First-principles data

- interstitial H near the interface of Si4O5N2 on Si(001), 0.5 Å into the amorphous Si4O5N2 from interface 1, bonded to 1 Si at charge +1, bonded to 1 Si at charge -1: HSE06 (remark: one site in one model; includes a wider rearrangement of the stack; a lower state of another sort isn't counted; the H stays a proton, with its electrons on the stack's own atoms; not converged with the cell's size; this method missed its lab check) U_eff = E(q+1) + E(q−1) − 2E(q) at q = 0 -1.29 eV
- interstitial molecular O$_{2}$ in amorphous In-Ga-Zn-O with In:Ga:Zn of 1:3:2, at a site beside a void where it rests at charge 0 as a triplet O2 molecule, with O bonded to In at 2.39 Å, and O bonded to Zn at 2.41 Å: HISS (remark: a learned potential made the glass; not checked against measurements, and a related check on crystals missed; one site in one model) effective correlation energy U 0.61 eV
- N on O's site in amorphous InGaZnO4 (cooled at 270 K/ps), at an O site originally bonded to Ga at 1.87 Å, Zn at 2.03 Å, Zn at 2.05 Å, In at 2.26 Å: HSE06 (remark: a learned potential made the glass; not checked against measurements, and a related check on crystals missed; a single hole may be bound too weakly; one site in one model) effective correlation energy U -1.04 eV
- (O$_{2}$)_i in a-InGaO (In:Ga = 1:5), site: beside a void, form at q = 0: triplet O$_{2}$, metal bonds: none on either O: HSE06 (remark: a learned potential made the glass; not checked against measurements, and a related check on crystals missed; one site in one model) effective correlation energy U 0.29 eV